First-principles data

crystal & system & functional & remark & result \\
\hline
GaN (wurtzite), Er content 16.7% of cation sites & single-domain, fully relaxed Ga40Er8N48 supercell, one special quasi-random structure & PBEsol & not checked against measurements & piezoelectric tensor component e33 1.27 C/m2; piezoelectric tensor component e31 -0.53 C/m2; piezoelectric tensor component e15 -0.31 C/m2; effective piezoelectric stress coefficient e31,f of a clamped film -1.04 C/m2 \\
wurtzite GaN with Lu on 33.3% of the cation sites & stress-free, one quasi-random Ga32Lu16N48 cell, single domain & r²SCAN & not checked against measurements & piezoelectric tensor component e33 1.66 C/m2; piezoelectric tensor component e31 -0.55 C/m2; piezoelectric tensor component e15 -0.27 C/m2; effective piezoelectric stress coefficient e31,f of a clamped film -1.42 C/m2 \\
AlN (wurtzite), Er content 16.7% of cation sites & single-domain, fully relaxed Al40Er8N48 supercell, one special quasi-random structure & HSE06 & not checked against measurements & piezoelectric tensor component e33 1.81 C/m2; piezoelectric tensor component e31 -0.72 C/m2; piezoelectric tensor component e15 -0.35 C/m2; effective piezoelectric stress coefficient e31,f of a clamped film -1.47 C/m2 \\
AlN (wurtzite), Gd content 8.33% of cation sites & (0001)-oriented film at +1% biaxial strain, single Al44Gd4N48 special quasirandom structure, monodomain & r2SCAN+rVV10 & not checked against measurements & piezoelectric tensor component e33 1.81 C/m2; piezoelectric tensor component e31 -0.58 C/m2; piezoelectric tensor component e15 -0.27 C/m2; effective piezoelectric stress coefficient e31,f of a clamped film -1.23 C/m2 \\
polar orthorhombic (Pca21) Hf0.5Zr0.5O2 with Sr on 3.12% of the cation sites and compensating vacancies on 1.56% of the O sites & (111) film at +1% biaxial strain, one quasi-random Zr16Hf15SrO63 cell, single domain, axis 1 the long one and 3 along the polarization as counted from fluorite & PBEsol & not checked against measurements & piezoelectric tensor component e33 -1.28 C/m2; piezoelectric tensor component e31 -1.62 C/m2; piezoelectric tensor component e32 -1.63 C/m2; piezoelectric tensor component e15 -0.30 C/m2; piezoelectric tensor component e24 0.65 C/m2 \\
Zn-Ta co-doped wurtzite AlN with 33.3% Zn and 16.7% Ta on the cation sites & single-domain, fully relaxed Al24Zn16Ta8N48 supercell, one special quasi-random structure & r2SCAN+rVV10 & not checked against measurements; linear only in small strains & piezoelectric tensor component e33 3.00 C/m2; piezoelectric tensor component e31 0.41 C/m2; piezoelectric tensor component e15 -0.20 C/m2; effective piezoelectric stress coefficient e31,f of a clamped film -1.05 C/m2 \\
Ca-Ge co-doped wurtzite AlN with 25% Ca and 25% Ge on the cation sites & single-domain, fully relaxed Al24Ca12Ge12N48 supercell, one special quasi-random structure & LDA & not checked against measurements & piezoelectric tensor component e33 1.52 C/m2; piezoelectric tensor component e31 -0.59 C/m2; piezoelectric tensor component e15 -0.35 C/m2; effective piezoelectric stress coefficient e31,f of a clamped film -1.26 C/m2 \\
Ge-substituted Pca2₁ Hf0.5Zr0.5O2, 6.25% of cation sites & Hf15Zr15Ge2O64 SQS (one configuration), (111) film, in-plane strain +2% biaxial, single domain, long axis labelled 1, polarization axis labelled 3 with its sense taken from the fluorite parent & r2SCAN+rVV10 & not checked against measurements; functionals disagree widely & piezoelectric tensor component e33 -2.32 C/m2 \\
polar Pca2₁ Hf0.5Zr0.5O2 containing Y on 12.5% of cation sites together with compensating O-site vacancies on 3.12% of O sites & Hf14Zr14Y4O62 SQS (one configuration), (111) film, in-plane strain 0% biaxial, single domain, long axis labelled 1, polarization axis labelled 3 with its sense taken from the fluorite parent & r2SCAN+rVV10 & not checked against measurements & piezoelectric tensor component e33 -0.62 C/m2; piezoelectric tensor component e31 0.06 C/m2; piezoelectric tensor component e32 -1.05 C/m2; piezoelectric tensor component e15 0.24 C/m2; piezoelectric tensor component e24 0.75 C/m2 \\
polar orthorhombic (Pca21) Hf0.5Zr0.5O2 with Zn on 3.12% of the cation sites and compensating vacancies on 1.56% of the O sites & (001) film at 0% biaxial strain, one quasi-random Zr16Hf15ZnO63 cell, single domain, axis 1 the long one and 3 along the polarization as counted from fluorite & r²SCAN & not checked against measurements & piezoelectric tensor component e33 -1.23 C/m2; piezoelectric tensor component e31 -1.78 C/m2; piezoelectric tensor component e32 -1.65 C/m2; piezoelectric tensor component e15 -0.26 C/m2; piezoelectric tensor component e24 0.64 C/m2 \\
polar orthorhombic (Pca21) ZrO2 with N on 3.12% of the anion sites and compensating vacancies on 1.56% of the O sites & stress-free, Zr32O61N2 cell, single domain, axis 1 the long one and 3 along the polarization as counted from fluorite & LDA & not checked against measurements & piezoelectric tensor component e33 -1.39 C/m2; piezoelectric tensor component e31 -0.87 C/m2; piezoelectric tensor component e32 -1.50 C/m2; piezoelectric tensor component e15 -0.11 C/m2; piezoelectric tensor component e24 0.76 C/m2 \\
Zn0.67Mg0.33O (wurtzite), Ca content 8.33% of cation sites & single-domain, fully relaxed Zn28Mg16Ca4O48 supercell, one special quasi-random structure & LDA & not checked against measurements & piezoelectric tensor component e33 1.65 C/m2; piezoelectric tensor component e31 -0.65 C/m2; piezoelectric tensor component e15 -0.48 C/m2; effective piezoelectric stress coefficient e31,f of a clamped film -1.72 C/m2 \\
GaN (wurtzite), B content 8.33% of cation sites & (0001)-oriented film at +3% biaxial strain, single Ga44B4N48 special quasirandom structure, monodomain & LDA & not checked against measurements & piezoelectric tensor component e33 1.12 C/m2; piezoelectric tensor component e31 -0.15 C/m2; piezoelectric tensor component e15 -0.10 C/m2; effective piezoelectric stress coefficient e31,f of a clamped film -0.43 C/m2 \\
GaN (wurtzite), Sc content 25% of all cation sites, Sc in alternate (0001) layers only & Ga36Sc12N48 periodic cell, no epitaxial constraint, relaxed lattice, free of domain walls & r²SCAN & not checked against measurements & piezoelectric tensor component e33 1.11 C/m2; piezoelectric tensor component e31 -0.40 C/m2; piezoelectric tensor component e15 -0.29 C/m2; effective piezoelectric stress coefficient e31,f of a clamped film -0.83 C/m2 \\
AlN (wurtzite), Y content 16.7% of cation sites & (0001)-oriented film at -2% biaxial strain, single Al40Y8N48 special quasirandom structure, monodomain & PBEsol & not checked against measurements & piezoelectric tensor component e33 1.44 C/m2; piezoelectric tensor component e31 -0.84 C/m2; piezoelectric tensor component e15 -0.58 C/m2; effective piezoelectric stress coefficient e31,f of a clamped film -1.42 C/m2 \\
HfO2 (polar orthorhombic, No. 29) doped with Y on 12.5% of cation sites and F on 6.25% of anion sites & 0 GPa, Hf28Y4O60F4 quasirandom supercell, single configuration, single domain, 1-axis on the long axis, 3-axis on the polarization vector as defined from cubic fluorite & r²SCAN & not checked against measurements & piezoelectric tensor component e33 -1.02 C/m2; piezoelectric tensor component e31 -1.29 C/m2; piezoelectric tensor component e32 -1.16 C/m2; piezoelectric tensor component e15 -0.19 C/m2; piezoelectric tensor component e24 0.59 C/m2 \\
HfO2 (polar orthorhombic, Pca2_1) co-doped with Al on 6.25% and Ti on 3.12% of cation sites, with charge-compensating vacancies on 1.56% of the O sublattice & 0 GPa, Hf29Al2TiO63 quasirandom supercell, single configuration, single domain, 1-axis on the long axis, 3-axis on the polarization vector as defined from cubic fluorite & r2SCAN+rVV10 & not checked against measurements & piezoelectric tensor component e33 -1.59 C/m2; piezoelectric tensor component e31 -2.14 C/m2; piezoelectric tensor component e32 -1.79 C/m2; piezoelectric tensor component e15 -0.35 C/m2; piezoelectric tensor component e24 0.84 C/m2 \\
polar orthorhombic (Pca21) HfO2 with Y on 6.25% of the cation sites and compensating vacancies on 1.56% of the O sites & (111) film at +2% biaxial strain, one quasi-random Hf30Y2O63 cell, single domain, axis 1 the long one and 3 along the polarization as counted from fluorite & r²SCAN & not checked against measurements & piezoelectric tensor component e33 -1.51 C/m2; piezoelectric tensor component e31 -3.09 C/m2; piezoelectric tensor component e32 -1.91 C/m2; piezoelectric tensor component e15 -0.53 C/m2; piezoelectric tensor component e24 0.58 C/m2 \\
polar o-HfO2 co-doped on the cation sublattice with Y (6.25%) and Nb (6.25%) & Hf28Y2Nb2O64 SQS (one configuration), (001) film, in-plane strain +2% biaxial, single domain, long axis labelled 1, polarization axis labelled 3 with its sense taken from the fluorite parent & r²SCAN & not checked against measurements & piezoelectric tensor component e33 -2.26 C/m2; piezoelectric tensor component e31 -4.07 C/m2; piezoelectric tensor component e32 -2.21 C/m2; piezoelectric tensor component e15 -0.77 C/m2; piezoelectric tensor component e24 0.38 C/m2 \\
orthorhombic Pca2_1 HfO2:Zr with Zr on 75% of cation sites and the dopants put into adjacent cation planes in turn, the planes normal to the polar phase's c axis & zero external stress, Zr24Hf8O64 periodic cell, one domain, index 1 for the long axis and 3 for the polar axis, pointing along P relative to fluorite & r²SCAN & not checked against measurements & piezoelectric tensor component e33 -1.42 C/m2; piezoelectric tensor component e31 -1.90 C/m2; piezoelectric tensor component e32 -1.77 C/m2; piezoelectric tensor component e15 -0.30 C/m2; piezoelectric tensor component e24 0.71 C/m2 \\
Ti-substituted Pca2₁ Hf0.5Zr0.5O2, 6.25% of cation sites & Hf15Zr15Ti2O64 SQS (one configuration), (111) film, in-plane strain -1% biaxial, single domain, long axis labelled 1, polarization axis labelled 3 with its sense taken from the fluorite parent & r2SCAN+rVV10 & not checked against measurements & piezoelectric tensor component e33 -1.79 C/m2; piezoelectric tensor component e31 -1.82 C/m2; piezoelectric tensor component e32 -1.90 C/m2; piezoelectric tensor component e15 -0.31 C/m2; piezoelectric tensor component e24 0.74 C/m2 \\
Li-Nb co-doped wurtzite GaN with 8.33% Li and 8.33% Nb on the cation sites & single-domain, fully relaxed Ga40Li4Nb4N48 supercell, one special quasi-random structure & r2SCAN+rVV10 & not checked against measurements & piezoelectric tensor component e33 0.86 C/m2; piezoelectric tensor component e31 -0.46 C/m2; piezoelectric tensor component e15 -0.23 C/m2; effective piezoelectric stress coefficient e31,f of a clamped film -0.73 C/m2 \\
wurtzite-type AlN doped with beryllium on 2.08% of the cation sites and oxygen on 2.08% of the anion sites & single-domain, fully relaxed Al47BeN47O supercell, one special quasi-random structure & HSE06 & not checked against measurements & piezoelectric tensor component e33 1.54 C/m2; piezoelectric tensor component e31 -0.57 C/m2; piezoelectric tensor component e15 -0.31 C/m2; effective piezoelectric stress coefficient e31,f of a clamped film -1.01 C/m2 \\
Al0.67Sc0.33N (wurtzite), Y content 4.17% of cation sites & single-domain, fully relaxed Al30Sc16Y2N48 supercell, one special quasi-random structure & r2SCAN+rVV10 & not checked against measurements & piezoelectric tensor component e33 2.62 C/m2; piezoelectric tensor component e31 -0.76 C/m2; piezoelectric tensor component e15 -0.25 C/m2; effective piezoelectric stress coefficient e31,f of a clamped film -2.54 C/m2 \\
polar Pca2₁ Hf0.5Zr0.5O2 containing Sr on 6.25% of cation sites together with compensating O-site vacancies on 3.12% of O sites & Hf15Zr15Sr2O62 SQS (one configuration), (111) film, in-plane strain 0% biaxial, single domain, long axis labelled 1, polarization axis labelled 3 with its sense taken from the fluorite parent & r²SCAN & not checked against measurements & piezoelectric tensor component e33 -1.27 C/m2; piezoelectric tensor component e31 -1.40 C/m2; piezoelectric tensor component e32 -1.82 C/m2; piezoelectric tensor component e15 -0.37 C/m2; piezoelectric tensor component e24 0.52 C/m2 \\
wurtzite AlN with B on 8.33% of the cation sites & (0001) film at +3% biaxial strain, one quasi-random Al44B4N48 cell, single domain & LDA & not checked against measurements & piezoelectric tensor component e33 2.35 C/m2; piezoelectric tensor component e31 -0.49 C/m2; piezoelectric tensor component e15 -0.07 C/m2; effective piezoelectric stress coefficient e31,f of a clamped film -1.43 C/m2 \\
ZrO2 (polar orthorhombic, No. 29) doped with V on 12.5% of cation sites and N on 6.25% of anion sites & 0 GPa, Zr28V4O60N4 quasirandom supercell, single configuration, single domain, 1-axis on the long axis, 3-axis on the polarization vector as defined from cubic fluorite & r2SCAN+rVV10 & not checked against measurements; the polar phase is strongly distorted; a more distorted form of the stress-free polar phase is lower & piezoelectric tensor component e33 -1.67 C/m2; piezoelectric tensor component e31 -2.12 C/m2; piezoelectric tensor component e32 -1.60 C/m2; piezoelectric tensor component e15 -0.30 C/m2; piezoelectric tensor component e24 0.83 C/m2 \\
polar orthorhombic (Pca21) Hf0.5Zr0.5O2 with W on 12.5% of the cation sites and compensating vacancies on 6.25% of the cation sites & stress-free, one quasi-random Zr14Hf12W4O64 cell, single domain, axis 1 the long one and 3 along the polarization as counted from fluorite & LDA & not checked against measurements; functionals disagree widely & piezoelectric tensor component e33 -2.41 C/m2 \\
Al0.75Sc0.25N (wurtzite), La content 16.7% of cation sites & (0001)-oriented film at -1% biaxial strain, single Al28Sc12La8N48 special quasirandom structure, monodomain & PBEsol & not checked against measurements & piezoelectric tensor component e33 1.87 C/m2; piezoelectric tensor component e31 -0.78 C/m2; piezoelectric tensor component e15 -0.66 C/m2; effective piezoelectric stress coefficient e31,f of a clamped film -1.80 C/m2 \\
AlN (wurtzite), Sc content 25% of cation sites & (0001)-oriented film at +2% biaxial strain, single Al36Sc12N48 special quasirandom structure, monodomain & r²SCAN & not checked against measurements & piezoelectric tensor component e33 2.79 C/m2; piezoelectric tensor component e31 -0.62 C/m2; piezoelectric tensor component e15 -0.12 C/m2; effective piezoelectric stress coefficient e31,f of a clamped film -2.32 C/m2 \\
6.25 cat% La-doped polar orthorhombic ZrO2 (Pca21) with charge-compensating vacancies on 1.56% of the oxygen sites and dopants sequentially filling neighboring cation layers perpendicular to the c axis & zero external stress, Zr30La2O63 periodic cell, one domain, index 1 for the long axis and 3 for the polar axis, pointing along P relative to fluorite & r²SCAN & not checked against measurements & piezoelectric tensor component e33 -1.62 C/m2; piezoelectric tensor component e31 -1.83 C/m2; piezoelectric tensor component e32 -2.24 C/m2; piezoelectric tensor component e15 -0.26 C/m2; piezoelectric tensor component e24 0.74 C/m2 \\
Mg-Ta co-doped wurtzite AlN with 16.7% Mg and 8.33% Ta on the cation sites & (0001)-oriented film at +1% biaxial strain, single Al36Mg8Ta4N48 special quasirandom structure, monodomain & LDA & not checked against measurements & piezoelectric tensor component e33 2.30 C/m2; piezoelectric tensor component e31 -0.59 C/m2; piezoelectric tensor component e15 -0.25 C/m2; effective piezoelectric stress coefficient e31,f of a clamped film -1.72 C/m2 \\